DFT results

Formula  Symmetry  Case  Functional  Remark  Result
ordered Zr0.25Ti0.75S2  #21  (001) plane strained biaxially by -1.5%  MACE-MPA-0 (machine-learned potential)  -  total energy per atom referenced to zero strain 1.958 meV/atom; mean in-plane stress σ∥ (positive = tensile) -1.014 GPa
ZrTe2  -  sheet, +6% biaxial strain in its plane  PBE  -  total energy per atom referenced to zero strain 47.68 meV/atom; average in-plane stress σ2D (+ tensile, − compressive) 2.521 N/m
AlN  -  -2.4% equibiaxial strain in (0001), other strain components zero  AM05  -  total energy per atom referenced to zero strain 20.31 meV/atom; mean in-plane stress σ∥ (positive = tensile) -13.59 GPa
Ge2BiSbTeSe4  #8  (100) plane strained biaxially by -3.6%  PBEsol  doubtful  total energy per atom referenced to zero strain 27.25 meV/atom
Ge2SiN4  #9  [100]–[010] shear strain: +1.2%  PBE  -  total energy per atom referenced to zero strain 0.796 meV/atom; shear stress σs 1.935 GPa
Ta5N6  #193  ε_[11-20] = +1%, uniaxial  PBE  -  total energy per atom referenced to zero strain 1.439 meV/atom; tension-positive uniaxial stress 4.267 GPa
HfTa3NbC5  I4mm  +1.5% biaxial strain in the (100) plane, other dimensions held  SevenNet-l3i5 (machine-learned potential)  -  total energy per atom referenced to zero strain 10.82 meV/atom; mean in-plane stress σ∥ (positive = tensile) 9.715 GPa
Cd3SnSe2Te2  #12  +2% equibiaxial strain in (001), other strain components zero  PET-OMAD-S (machine-learned potential)  -  total energy per atom referenced to zero strain 7.402 meV/atom; mean in-plane stress σ∥ (positive = tensile) 2.167 GPa
NiCo2Si6  #164  -1.5% equibiaxial strain in (0001), other strain components zero  PET-OMat-S (machine-learned potential)  -  total energy per atom referenced to zero strain 7.499 meV/atom; mean in-plane stress σ∥ (positive = tensile) -6.509 GPa
Pb3SSe2  #12  +3.6% equibiaxial strain in (001), other strain components zero  r2SCAN+rVV10  -  total energy per atom referenced to zero strain 26.09 meV/atom; mean in-plane stress σ∥ (positive = tensile) 3.842 GPa
ordered Al0.75Ga0.25P  #215  ε_[001] = +1.5%, uniaxial  PBEsol  -  total energy per atom referenced to zero strain 1.259 meV/atom; tension-positive uniaxial stress 1.336 GPa
Ge2SbScTe5  #156  (0001) plane strained biaxially by +2.4%  LDA  -  total energy per atom referenced to zero strain 8.874 meV/atom; mean in-plane stress σ∥ (positive = tensile) 2.068 GPa
In3AlP3As  P3m1  -0.75% uniaxial strain along [0001]  GFN1-xTB (tight binding)  -  total energy per atom referenced to zero strain 0.448 meV/atom; tension-positive uniaxial stress -0.757 GPa
Cu2SnS3  Cc  +2.4% biaxial strain in the (001) plane  SevenNet-0 (machine-learned potential)  -  total energy per atom referenced to zero strain 6.600 meV/atom; mean in-plane stress σ∥ (positive = tensile) 2.114 GPa
BaCl2  P-62m  -2% uniaxial strain along [0001]  PBE  -  total energy per atom referenced to zero strain 1.595 meV/atom; tension-positive uniaxial stress -0.731 GPa
In2GaAlSe6  R3  +1.5% uniaxial strain along [0001]  PBEsol  -  total energy per atom referenced to zero strain 1.345 meV/atom; tension-positive uniaxial stress 1.288 GPa